Simulation summary

Q: What does r²SCAN give for Au substituting for Pb in K2PbSeTe (P-1) (1 in 6)?
A: The substitution energy E$_{sub}$ is 1.17 eV.

Q: What does HSE give for orthorhombic AlHg$_2$KS$_4$ (I222)?
A: The volume per atom is 26.9 Å³ per atom.